Computed values

indium(III) phosphide (InP), Cd-Cd pair (CdIn–CdIn), charge -1, spin 1/2, about C2v symmetry, nucleus: Cd with 4 P at 2.54 to 2.60 Å, part of the defect, 2.6 Å from the atom with the most spin, mean of 2 alike by HSE (remark: probably depends on the cell's size; the isotropic part lacks core polarization) → smallest-magnitude principal value of the ¹¹¹Cd hyperfine tensor 110 MHz, ¹¹¹Cd principal hyperfine coupling of intermediate magnitude 168 MHz, ¹¹¹Cd principal hyperfine coupling of largest magnitude 177 MHz